First-principles data

formula & space group & system & method & result \\
\hline
Ag1 Al1 F6 In2 & #225 & - & DD-RSH-CAM & theoretical direct gap Eg,dir 5.054 eV \\
Al1 Ga1 N2 & #59 & -3% isotropic strain within the (100) plane & MN12-SX & theoretical direct gap Eg,dir 4.158 eV \\
Al1 Ga2 P2 Sb1 & #156 & P = 3 GPa & hybrid DFT (HSE06) & theoretical direct gap Eg,dir 0.672 eV \\
HfS & I41md & -2% biaxial strain in the (001) plane & hybrid DFT (HSE06) & theoretical direct gap Eg,dir 0.583 eV; strain energy per atom 14.87 meV/atom; direction-averaged in-plane stress σip (positive for tension) -7.182 GPa \\
As1 Ba2 La1 O6 & #225 & - & AM05 & theoretical direct gap Eg,dir 3.664 eV \\
Al2 Ga3 P3 Sb2 & #160 & - & hybrid DFT (HSE06) & theoretical direct gap Eg,dir 0.397 eV \\
Ga2 In2 S3 Se1 & #8 & +1% isotropic strain within the (100) plane & DFT (LDA) & theoretical direct gap Eg,dir 0.560 eV \\
Be2 Mg2 S1 Te3 & #25 & - & hybrid DFT (HSE06) & theoretical direct gap Eg,dir 2.358 eV \\
Hg2 Mg3 Te5 & #160 & - & SCAN0 & theoretical direct gap Eg,dir 1.810 eV \\
ScAlN2 & P4/mmm & -1.2% biaxial strain in the (001) plane & DD-r2SCANH & theoretical direct gap Eg,dir 1.684 eV \\
Ba2 F1 La1 O3 & #129 & - & hybrid DFT (HSE06) & theoretical direct gap Eg,dir 3.923 eV; directionally averaged hole effective mass (harmonic mean) 1.108 m_e \\
In2BP3 & I-4m2 & +3% uniaxial strain along [001], other dimensions held & TPSS & theoretical direct gap Eg,dir 0.276 eV \\